Computed values

Q: What does r²SCAN+rVV10 give for a two-dimensional crystal of BiNi$_{2}$S [Pmma] (1 layer thick)?
A: The electronic DOS in a window of about ±0.2 eV centered on the Fermi energy is 0.500 states/eV per atom.

Q: What does DFT-PBEsol give for the (101) surface of Mg4NiCu [P4/mcc] (6.0 Å film)?
A: The electronic DOS in a window of about ±0.2 eV centered on the Fermi energy is 0.557 states/eV per atom.

Q: What does DFT-r2SCAN give for the (100) surface of In$_{3}$Zr [I4/mmm] (4.2 Å slab)?
A: The electronic DOS in a window of about ±0.2 eV centered on the Fermi energy is 0.784 states/eV per atom.

Q: What does DFT-r2SCAN give for the (10$\bar{1}$0) surface of Zn$_{6}$Nb$_{2}$Ti [P6/mmm] (12.6 Å slab)?
A: The electronic DOS in a window of about ±0.2 eV centered on the Fermi energy is 0.691 states/eV per atom.

Q: What does DFT (LDA) give for Zn$_{3}$Cu$_{2}$Rh$_{2}$ [R$\bar{3}$m]?
A: The electronic DOS in a window of about ±0.2 eV centered on the Fermi energy is 0.441 states/eV per atom.

Task: estimate the r²SCAN+rVV10 result for the (10$\bar{1}$0) surface of Cu$_{2}$ScMg [P6$_{3}$/mmc] (3.8 Å slab).
Answer: electronic DOS in a window of about ±0.2 eV centered on the Fermi energy 0.695 states/eV per atom

Task: estimate the DFT-HSE06 result for the (100) surface of Au$_{2}$Pd$_{6}$Zr [C2/m] (8.4 Å slab).
Answer: electronic DOS in a window of about ±0.2 eV centered on the Fermi energy 0.251 states/eV per atom

Q: What does DFT-HSE06 give for the (010) surface of RuTaSi [Pnma] (7.7 Å slab)?
A: The electronic DOS in a window of about ±0.2 eV centered on the Fermi energy is 0.531 states/eV per atom.

Task: estimate the DFT-HSE06 result for the (110) surface of ZnCuPd$_{3}$ [Cmcm] (7.9 Å slab) (remark: doubtful).
Answer: electronic DOS in a window of about ±0.2 eV centered on the Fermi energy 0.188 states/eV per atom

Task: estimate the PBEsol+SOC result for a (111)-oriented slab of MoO$_{2}$ (about 8 Å thick, with selenium in place of the outermost oxygen).
Answer: electronic DOS in a window of about ±0.2 eV centered on the Fermi energy 0.549 states/eV per atom, maximum local spin moment 1.606 μB and largest orbital moment magnitude on any atom 0.057 μB

Q: What does r²SCAN+SOC give for Ca$_{4}$Sb$_{2}$N [I4/mmm]?
A: The electronic DOS in a window of about ±0.2 eV centered on the Fermi energy is 0.474 states/eV per atom.

Task: estimate the DFT-PBEsol result for the (100) surface of RuSmGe [P4/nmm] (8.5 Å slab).
Answer: electronic DOS in a window of about ±0.2 eV centered on the Fermi energy 3.567 states/eV per atom, spin polarization ratio near the Fermi energy 79.18 % and maximum local spin moment 5.609 μB